Computed values

Task: estimate the r2SCAN result for triclinic V2SiO5 (010) (P-1).
Answer: surface energy 1.12 J/m2

Q: What does r2SCAN give for orthorhombic La2GeAs (111) (Cmcm)?
A: The surface energy is 0.70 J/m2.

Task: estimate the r²SCAN+rVV10 result for the (130) surface of RbAgHfSe3 (Cmcm).
Answer: surface energy 0.42 J/m2

Task: estimate the r2SCAN result for monoclinic RbCu3Se2 (111) (C2/m).
Answer: surface energy 0.29 J/m2

Q: What does r2SCAN give for tetragonal TiCo4Ga3 (114) (I4/mmm)?
A: The surface energy is 1.99 J/m2.

Task: estimate the r2SCAN result for orthorhombic Nd2RuC4 (010) (Ibam).
Answer: surface energy 0.94 J/m2

Q: What does PBEsol give for trigonal Ni3Be2Si (10-12) (P-3m1) (spin-restricted)?
A: The surface energy is 2.10 J/m2.

Q: What does r2SCAN give for orthorhombic Cu3TaSe2S2 (001) (Cmm2)?
A: The surface energy is 0.48 J/m2.

Task: estimate the r2SCAN result for tetragonal KPtIn6 (001) (P4/mmm).
Answer: surface energy 0.55 J/m2

Q: What does r2SCAN give for orthorhombic Hf3CAs (010) (Cmcm)?
A: The surface energy is 1.60 J/m2.

Q: What does r2SCAN give for the (101) surface of Ti5VC5 (C2/m)?
A: The surface energy is 1.77 J/m2.

Q: What does r2SCAN give for the (100) surface of H-type La2Si2O7 (P-1) (remark: perhaps lowered by a distortion)?
A: The surface energy is 0.84 J/m2.

Q: What does r²SCAN+rVV10 give for orthorhombic CaMgF4 (010) (Cmc21)?
A: The surface energy is 0.67 J/m2.

Q: What does r²SCAN+rVV10 give for triclinic Bi3TaO7 (10-1) (P-1)?
A: The surface energy is 0.66 J/m2.

Task: estimate the r2SCAN result for rhombohedral CdAl10O16 (01-12) (R3m).
Answer: surface energy 1.22 J/m2

Q: What does r2SCAN give for the (105) surface of Mn3Co4Ge (I4/mmm)?
A: The surface energy is 2.33 J/m2.

Task: estimate the PBEsol result for triclinic Cu6Zn2Ge (210) (P-1).
Answer: surface energy 1.26 J/m2

Q: What does r2SCAN give for orthorhombic CuMgInTe3 (011) (C2221)?
A: The surface energy is 0.35 J/m2.

Task: estimate the r2SCAN result for triclinic AgFeV2O7 (100) (P-1).
Answer: surface energy 0.46 J/m2

Task: estimate the r2SCAN result for tetragonal Be2GeSiAs4 (116) (I-4).
Answer: surface energy 1.07 J/m2

Task: estimate the r²SCAN+rVV10 result for orthorhombic Hg2CdTe2S (100) (Cmc21).
Answer: surface energy 0.23 J/m2

Q: What does r2SCAN give for hexagonal PtPb (11-20) (P63/mmc)?
A: The surface energy is 0.81 J/m2.

Q: What does r²SCAN+rVV10 give for monoclinic Sc3AsTe (001) (P21/m)?
A: The surface energy is 1.01 J/m2.

Q: What does r2SCAN give for orthorhombic NiMnFeO4 (001) (Imma)?
A: The surface energy is 1.43 J/m2.

Q: What does r2SCAN give for rhombohedral Ba5Al9 (10-11) (R-3m) (remark: perhaps lowered by a distortion)?
A: The surface energy is 0.59 J/m2.

Task: estimate the r2SCAN result for tetragonal Nb4NiGe (201) (P4/mcc) (spin-restricted).
Answer: surface energy 2.50 J/m2

Q: What does r2SCAN give for monoclinic lanthanum zirconate (111) (C2/m)?
A: The surface energy is 0.92 J/m2.

Task: estimate the r2SCAN result for the (103) surface of MnFeGa (Pnma).
Answer: surface energy 1.66 J/m2

Task: estimate the r2SCAN result for orthorhombic La2Fe2Se5 (041) (Cmc21) (remark: may be polar).
Answer: surface energy 0.60 J/m2

Q: What does r2SCAN give for orthorhombic ScCoGe (101) (Pnma)?
A: The surface energy is 1.43 J/m2.

Task: estimate the r2SCAN result for rhombohedral Ca4GeO6 (10-11) (R-3c).
Answer: surface energy 1.25 J/m2

Q: What does r²SCAN+rVV10 give for the (011) surface of Ag2Se (Pnma)?
A: The surface energy is 0.64 J/m2.